At the HSE06 level, a neutral Na-on-La antisite in monoclinic NaSr2LaS4 in P2/m (supercell size: 32 atoms) (remark: doubtful: the moment doesn't fit the electron count, so bands are partly filled on this k-mesh) shows a theoretical widest band gap in the vicinity of the Fermi level of 2.415 eV, a theoretical electronic gap between occupied and empty levels of 0.000 eV, a cell spin magnetic moment of 1.004 μB and a largest local spin magnetic moment μ_spin of 0.255 μB.

According to optB86b-vdW, a neutral O self-interstitial in orthorhombic PbZrO3 in Imma (supercell size: 30 atoms) has a theoretical widest band gap in the vicinity of the Fermi level of 1.639 eV and a theoretical electronic gap between occupied and empty levels of 0.338 eV.

At the r²SCAN level, an I atom occupying a Te lattice site (next to 1 Be and 3 Hg) in orthorhombic BeHg3Te4 in Amm2 (substitution level 1/16) shows a theoretical widest band gap in the vicinity of the Fermi level of 0.208 eV and a theoretical electronic gap between occupied and empty levels of 0.000 eV.

According to PBEsol0, CaGeTe2 in Pm has a theoretical widest band gap in the vicinity of the Fermi level of 1.875 eV and a theoretical electronic gap between occupied and empty levels of 1.875 eV.